formula & symmetry & method & result \\
\hline
Ga4Al6BiSb7As2 & #1 & r2SCANh, of the electrons alone, at long wavelengths & real part of the refractive index 3.340; Δn 0.016 \\
TlAuS2 & I-42d & optB86b-vdW & crystallographic density D_x 7.55 g/cm³; energy relative to competing phases 209 meV atom⁻¹; DOS at E_F 0.08 per eV per atom \\
CoNi7B8 & #35 & DFT-r2SCAN & E_form -0.25 eV atom⁻¹ \\
Sn2SeS & #26 & DFT-HSE06 & theoretical energy band gap 0.89 eV \\